Simulation summary

When the reaction Te-O + HF → Te-F + H-O of one molecule with one Te-O bond in a-TeO2 (at one 1.84 Å bond picked for a low transition state and for a low product, with the attacked Te bonded to 3 O, and the leaving O to 1 Te, in the product) is calculated with r²SCAN+rVV10 (remark: a learned potential made the glass; the molecule splits at another bond first; the attacked bond doesn't fully break), the distance between the attacked Te and the leaving O is 2.04 Å, the Te–F distance (attacked atom to the molecule's F) is 2.10 Å, the separation of the migrating hydrogen from the molecule-derived fluorine is 3.53 Å and the O···H distance (leaving atom to transferred atom) is 0.97 Å.